Calculated properties

compound, space group, method, calculated density [g/cm³], cohesive energy E_c [eV atom⁻¹], total DOS at the Fermi energy [per eV per atom]
tetragonal Sc2Ca, "I4/mmm, #139", r2SCAN, 2.40, 3.22, 0.879